Simulation summary

When the 180° domain wall on (100) in polar orthorhombic (Pca21) ZrO<sub>2</sub> (with the tetragonal pattern reversed and the polar layers in register, strained across the polar axis by 0% along a and -3% along b) is calculated with r2SCAN (remark: not checked against measurements), the wall energy is 172.1 mJ/m², the barrier for the whole wall to move one step (with oxygen crossing the cation plane) is 31.2 mJ/m² and the change in polarization across the wall (with oxygen crossing the cation plane) is 129.9 μC/cm².